Simulation summary

Crystal & Symmetry & System & Functional & Formation enthalpy [eV] \\
\hline
InGa$_{3}$Se$_{2}$S$_{2}$ & P3m1 & neutral S-on-Se antisite ($\mathrm{S_{Se}}$) (next to 3 In), 32-atom cell, from the pure elements & MACE-MPA-0+D3(BJ) (machine-learned potential) & -0.4 \\